Calculated properties

1. BaNi2Ge2 (I4/mmm), r2SCAN structure: LAK + Boltzmann transport with a constant mean free path (remark: the same calculation in r2SCAN missed its lab check; so anisotropic that a polycrystal's value can lie far from the mean) effective carrier density derived from the magnitude of the averaged Hall coefficient at 295 K 4.72 ×10²² cm⁻³, μH/λ at 295 K (mean free path λ in nm) 0.973 cm²/(V s)
2. near-interface O vacancy in SiO2/4H-SiC(11-20), site in the amorphous SiO2 film, 2.0 Å off interface 1, CN = 2 (Si): HSE06 (remark: one site in one model; the carrier is trapped on other atoms nearby; this method missed its lab check) effective Hubbard correlation energy U of the defect at charge 0 3.36 eV
3. InGaZnO4 in the amorphous phase, Ga atom (with a share of the trapped electrons; neighbours O at 1.87, 1.92 and 1.96 Å; nearest metal Zn at 2.35 Å; 2.56 Å from the defect) at interstitial H (charge -1; as a hydroxyl; nearest metals Zn at 2.3 Å, Zn at 2.5 Å, Ga at 2.6 Å, Zn at 2.6 Å and Ga at 2.7 Å): HSE06 on r²SCAN geometries (remark: such values missed their lab check; a learned potential made the glass; metals trap two of the electrons, and in HSE06 such forms are almost never as stable as charge +1) ⁷¹Ga quadrupole coupling constant (C_Q) -22.8 MHz, ηQ 0.47
4. gaseous HfH2, name: hafnium dihydride: CCSD(T)//ωB97X-D3(BJ) (remark: not checked against measurements) IP_vert 7.30 eV, AIE 7.08 eV, vertical electron affinity EA_v 0.56 eV, adiabatic electron affinity (AEA) 0.67 eV, anion VDE 0.75 eV